Simulation summary

| compound | functional | remark | work of separation W$_{sep}$ [J/m2] |
|---|---|---|---|
| 1T'-MoTe$_{2}$ (001)/trigonal PtS$_{2}$ (0001) interface | r2SCAN+rVV10 | this method failed a lab check: work of separation | 0.344 |